First-principles data

DFT (r2SCAN) gives Al3C2N (R-3m, rhombohedral) a density of 3.01 g/cm³, an energy above competing phases of 167 meV/atom, a cohesive energy of 5.64 eV/atom and a states at Fermi level of 0.07 per eV per atom.
r2SCAN+rVV10 gives the (001) surface of TlInO2(OH)2 (Pm) a surface energy of 0.95 J/m².
DFT (r2SCAN) gives the (0001) surface of Ni3ZnAs2 (P6/mmm) (no spin) a surface energy of 0.87 J/m².
DFT (r2SCAN) predicts that Zn2Ga2O5 (P21, monoclinic) has a formation energy of -1.88 eV per atom.
the learned potential PET-MAD, at its own relaxed structure and not DFT's gives Pt3Se2 (P21/c, monoclinic) a volume in a learned potential, at its own relaxed structure of 19.27 Å³ per atom, a formation energy in a learned potential, at its own relaxed structures of -0.098 eV per atom and an energy above rivals in a learned potential, at its own relaxed structures of 238 meV per atom.
DFT (r2SCAN) gives In3WN5 (Pnma, orthorhombic) a density of 7.87 g/cm³, an energy above competing phases of 64 meV/atom and a cohesive energy of 4.50 eV/atom.
DFT (r2SCAN) predicts that Ba2Ru2O7 (Fd-3m, cubic) has a volume of 14.0 Å³ per atom.
DFT (r2SCAN) gives HgNiO3 (R-3, rhombohedral) a formation energy of -0.63 eV per atom.
r2SCAN+DMFT at 600 K with a fixed double counting, paramagnetic predicts that Cr5B2As (I4/mcm, tetragonal) (double counting: fixed, bands: r2scan, kelvin: 600) has a paramagnet's gap by DMFT of 0.0 eV, a mass enhancement by DMFT of 1.42, an electronic heat capacity coefficient γ by DMFT, per formula unit of 32.8 mJ/(mol K²), a paramagnet's largest lasting local moment along one axis by DMFT of 0.44 μB and a largest instantaneous local moment along one axis by DMFT of 2.00 μB.
r2SCAN+rVV10 predicts that GaGeBi2 (P3, trigonal) (remark: the magnetic order is undecided) has a net magnetic moment of 0.01 μB per atom.
DFT (r2SCAN) gives LaNb3Ga2B4 (P2/c, monoclinic) an energy above competing phases of 49 meV/atom, a cohesive energy of 6.15 eV/atom and a states at Fermi level of 0.35 per eV per atom.
DFT (r2SCAN) gives Sr3LaScN4 (P-1, triclinic) a net magnetic moment of 0.00 μB per atom.